First-principles data

Crystal  Symmetry  System  Method  Remark  Result
ZnPb5S5Te  Cm  chlorine at the sulfur position (site 1 of 5), 1 of 10 replaced  DFT (r2SCAN)  -  unit-cell parameter a 24.10 Å; unit-cell edge length b 4.204 Å; lattice constant c 6.889 Å; mean dopant–neighbour distance over the 5 closest atoms 3.100 Å; relative change in volume per atom 0.238 %
Pt9Hf2Sb  P4/mmm  scandium at the hafnium position, 1 of 4 replaced  DFT (r2SCAN)  -  unit-cell parameter a 4.005 Å; lattice constant c 12.14 Å; mean dopant–neighbour distance over the 12 closest atoms 2.828 Å; relative change in volume per atom -0.463 %
W5V3  Im-3m  -  DFT (r2SCAN)  -  unit-cell parameter a 6.191 Å
V2W2S5Te3  P3m1  molybdenum at the tungsten position (next to 6 Te), 1 of 6 replaced  r²SCAN+D3(BJ)  -  unit-cell parameter a 3.308 Å; lattice constant c 25.81 Å; mean dopant–neighbour distance over the 6 closest atoms 2.684 Å; relative change in volume per atom -0.035 %
Cu4Co3Sc2  Fmmm  -  DFT (r2SCAN)  -  unit-cell parameter a 4.648 Å; unit-cell edge length b 8.238 Å; lattice constant c 12.51 Å; crystal density 7.224 g/cm^3; average nearest-neighbour interatomic distance 2.454 Å; avg. distance from Cu to its 13 NNs 2.725 Å
Mn5Si3  P63/mcm  antimony at the silicon position, doped with 8.33% antimony  DFT-PBEsol  doubtful  unit-cell parameter a 6.748 Å; lattice constant c 4.609 Å; mean dopant–neighbour distance over the 11 closest atoms 2.581 Å; relative change in volume per atom 4.564 %
InSc2Mg  Fm-3m  zinc at the magnesium position, 1 of 8 replaced  DFT (r2SCAN)  -  unit-cell parameter a 7.072 Å; mean dopant–neighbour distance over the 8 closest atoms 2.953 Å; relative change in volume per atom -1.043 %
Au4YCa3  Im-3m  sodium at the calcium position, 1 of 12 replaced  DFT (r2SCAN)  -  unit-cell parameter a 7.168 Å; mean dopant–neighbour distance over the 8 closest atoms 3.155 Å; relative change in volume per atom -0.517 %